Calculated properties

Crystal & Theory & Remark & Result \\
\hline
NbN (110)–Re (0001) interface & r²SCAN+rVV10 & - & ideal work of separation (W$_{sep}$) 4.34 J/m^2; adhesion work (no more than twice the surface energy of the metal) 4.34 J/m^2; θ$_{c}$ 69.2 °; equilibrium interface separation d$_{eq}$ 1.82 angstrom \\
WN (10$\bar{1}$2) (P$\bar{6}$m2)/Ge (100) (Fd$\bar{3}$m) & r²SCAN+rVV10 & this method failed a lab check: work of separation & separation work 2.70 J/m^2 \\
Sr (10$\bar{1}$1) (P6$_{3}$/mmc)/NaCl (100) (Fm$\bar{3}$m) & r²SCAN+rVV10 & this method failed a lab check: work of separation & separation work 0.255 J/m^2 \\
Ir (111) (Fm$\bar{3}$m)/Pt$_{2}$Si (101) (I4/mmm) & r²SCAN+rVV10 & - & separation work 3.19 J/m^2; shortest nearest-neighbor distance across the interface 2.32 angstrom; contact potential across the interface 0.607 eV \\
Pt (111) (Fm$\bar{3}$m)/Ag (111) (Fm$\bar{3}$m) & r²SCAN+rVV10 & - & separation work 3.06 J/m^2; shortest nearest-neighbor distance across the interface 2.65 angstrom; contact potential across the interface 1.35 eV \\
MgSb$_{2}$O$_{6}$ (100) (P4$_{2}$/mnm)/PdS (001) (P4$_{2}$/m) & r²SCAN+rVV10 & - & separation work 0.636 J/m^2; shortest nearest-neighbor distance across the interface 2.12 angstrom; interfacial dipole energy 0.800 eV \\
AgCl (100) (Fm$\bar{3}$m)/Bi$_{2}$Se$_{3}$O$_{10}$ (100) (C2/c) & r²SCAN+rVV10 & - & separation work 0.354 J/m^2; shortest nearest-neighbor distance across the interface 2.40 angstrom; interfacial dipole energy -0.235 eV \\
BN (110) (F$\bar{4}$3m)/ZnSnSb$_{2}$ (110) (I$\bar{4}$2d) & r²SCAN+rVV10 & - & separation work 0.328 J/m^2; shortest nearest-neighbor distance across the interface 2.26 angstrom; interfacial dipole energy 0.448 eV \\
Cu (110) (Fm$\bar{3}$m)/Rb$_{2}$TeCl$_{6}$ (110) (Fm$\bar{3}$m) & r²SCAN+rVV10 & this method failed a lab check: work of separation & separation work 1.03 J/m^2 \\
PrCd (100) (Pm$\bar{3}$m)/LiF (100) (Fm$\bar{3}$m) & r²SCAN+rVV10 & this method failed a lab check: work of separation & separation work 0.357 J/m^2 \\
V-terminated V$_{2}$AlC (0001)–V (110) interface & r²SCAN+rVV10 & - & ideal work of separation (W$_{sep}$) 5.72 J/m^2; adhesion work (no more than twice the surface energy of the metal) 5.72 J/m^2; θ$_{c}$ 17.2 °; equilibrium interface separation d$_{eq}$ 2.18 angstrom \\
C2/m TaSb2(20-1) on Imma Zn2SnO4(010) [spinel (110)] & r²SCAN+rVV10 & this method failed a lab check: work of separation & separation work 1.29 J/m^2 \\
P63/mmc MoSe2(0001) on P42/mnm MgF2(101) & r²SCAN+rVV10 & - & separation work 0.278 J/m^2; shortest nearest-neighbor distance across the interface 3.10 angstrom; interfacial dipole energy -0.0167 eV \\
P42/mnm MoO2(101) on P42/mnm SnO2(101) & r²SCAN+rVV10 & this method failed a lab check: work of separation & separation work 3.41 J/m^2 \\
Fm-3m NaI(110) on Pmn21 Cu3PSe4(010), fit 2 & r²SCAN+rVV10 & - & separation work 0.388 J/m^2; shortest nearest-neighbor distance across the interface 2.71 angstrom; interfacial dipole energy -0.643 eV \\
P21/c SrBiO3(10-1) on F-43m GaSb(110) & r²SCAN+rVV10 & - & separation work 1.77 J/m^2; shortest nearest-neighbor distance across the interface 1.83 angstrom; interfacial dipole energy -0.927 eV \\
RbF (100) (Fm$\bar{3}$m)/Cu$_{2}$ZnGeSe$_{4}$ (001) (I$\bar{4}$2m) & r²SCAN+rVV10 & - & separation work 0.413 J/m^2; shortest nearest-neighbor distance across the interface 2.09 angstrom; interfacial dipole energy -2.06 eV \\
LiCl (100) (Fm$\bar{3}$m)/YN (100) (Fm$\bar{3}$m) & r²SCAN+rVV10 & - & separation work 1.07 J/m^2; shortest nearest-neighbor distance across the interface 2.27 angstrom; interfacial dipole energy 1.50 eV \\
InSb (100) (F$\bar{4}$3m)/BaHBr (001) (P4/nmm) & r²SCAN+rVV10 & - & separation work 0.456 J/m^2; shortest nearest-neighbor distance across the interface 3.18 angstrom; interfacial dipole energy 0.119 eV \\
TiO$_{2}$ (110) (P4$_{2}$/mnm)/ZnTe (110) (F$\bar{4}$3m) & r²SCAN+rVV10 & - & separation work 0.199 J/m^2; shortest nearest-neighbor distance across the interface 2.15 angstrom; interfacial dipole energy -0.300 eV \\
CuAlSe$_{2}$ (110) (I$\bar{4}$2d)/YF$_{3}$ (010) (Pnma) & r²SCAN+rVV10 & - & separation work 0.454 J/m^2; shortest nearest-neighbor distance across the interface 1.72 angstrom; interfacial dipole energy 0.791 eV \\
Fe (110) (Im$\bar{3}$m)/BAs (110) (F$\bar{4}$3m) & r²SCAN+rVV10 & this method failed a lab check: work of separation & separation work 2.82 J/m^2 \\
RbF (100) (Fm$\bar{3}$m)/RbPrSe$_{2}$ (10$\bar{1}$1) (R$\bar{3}$m) & r²SCAN+rVV10 & - & separation work 0.233 J/m^2; shortest nearest-neighbor distance across the interface 2.78 angstrom; interfacial dipole energy -0.325 eV \\
Fm-3m Ca(100) on Im-3m Mo(100), fit 3 & r²SCAN+rVV10 & - & separation work 1.84 J/m^2; shortest nearest-neighbor distance across the interface 2.89 angstrom; contact potential across the interface -1.16 eV \\
SiC (110) (F$\bar{4}$3m)/AlP (110) (F$\bar{4}$3m) & r²SCAN+rVV10 & - & separation work 2.46 J/m^2; shortest nearest-neighbor distance across the interface 1.91 angstrom; interfacial dipole energy 0.309 eV \\
ZnS (110) (F$\bar{4}$3m)/BiVO$_{4}$ (010) (Pbcn) & r²SCAN+rVV10 & - & separation work 0.415 J/m^2; shortest nearest-neighbor distance across the interface 2.04 angstrom; interfacial dipole energy 0.312 eV \\
Fe (110) (Im$\bar{3}$m)/K$_{2}$Te (110) (Fm$\bar{3}$m) & r²SCAN+rVV10 & this method failed a lab check: work of separation & separation work 1.05 J/m^2 \\
MoO$_{2}$ (100) (P4$_{2}$/mnm)/Rh (110) (Fm$\bar{3}$m), coincidence cell 2 & r²SCAN+rVV10 & - & separation work 2.41 J/m^2; shortest nearest-neighbor distance across the interface 1.95 angstrom; contact potential across the interface 1.71 eV \\
two-layer ZnPSe$_{3}$ & r²SCAN+rVV10 & this method failed a lab check: work of separation & interfacial work of separation 0.255 J/m^2 \\
Ta$_{4}$N$_{5}$ (001) (I4/m)/AlN (10$\bar{1}$0) (P6$_{3}$mc) & r²SCAN+rVV10 & this method failed a lab check: work of separation & separation work 2.01 J/m^2 \\
W (110) (Im$\bar{3}$m)/4H SiC (10$\bar{1}$0) & r²SCAN+rVV10 & this method failed a lab check: work of separation & separation work 4.01 J/m^2 \\
KNdS$_{2}$ (0001) (R$\bar{3}$m)/InSe (0001) (P6$_{3}$/mmc) & r²SCAN+rVV10 & - & separation work 0.243 J/m^2; shortest nearest-neighbor distance across the interface 3.51 angstrom; interfacial dipole energy -2.06 eV \\